* Pt2AuCu(11-20) surface (P63/mmc, no. 194), 5.5-Å-thick slab: HSE06 hybrid DFT electron work function 5.31 eV
* GeSi6C6Sn (Cm, no. 8), neutral interstitial tin, pure-element reservoirs, 28-atom supercell: HSE06 hybrid DFT (remark: doubtful: it includes the strain energy of another functional's geometry) defect formation enthalpy ΔHf 9.72 eV
* SrCa3Ge2(1 1 0) surface (Pmc21, no. 26), 4.3-Å-thick slab: PET-OMat-S (machine-learned potential) surface energy per unit area 0.63 J/m2
* Ti4In, (010)-oriented film, ~8 Å slab cut parallel to {001} of the tetragonal parent structure, with Tl occupying the outermost In sites: HSE06 hybrid DFT average DOS within approximately ±0.2 eV of the Fermi level 0.396 states/eV per atom, electron spin polarization in an energy window around EF 17.93 %, maximum local spin moment 1.229 Bohr magnetons
* Co3In2O8(1 1 0) surface (C2/m, no. 12), 4.9-Å-thick slab: HISS net magnetization 0.38 Bohr magnetons per atom
* B-Ta2O5, substitutional iridium impurity at the tantalum site, substituted fraction x = 1/8: DFT (PBEsol) net magnetic moment of the simulation cell (spin only) 2 Bohr magnetons
* Zr3Si5C8 (P3m1, no. 156), substitutional boron impurity at the carbon site (site 5 of 8), substituted fraction x = 1/24: HSE06 hybrid DFT computed largest energy gap near the Fermi level 1.318 eV, computed energy separation between the highest filled and lowest empty states 1.318 eV, net magnetic moment of the simulation cell (spin only) 1 Bohr magnetons, maximum local spin moment 0.283 Bohr magnetons
* BaSr2Cu (R-3m), (11-20) surface, 8.7 Å film: r2SCAN meta-GGA mean nearest-neighbor separation 3.376 angstrom, z_max − z_min of the slab's atomic positions 7.048 angstrom, minimum interatomic distance 3.020 angstrom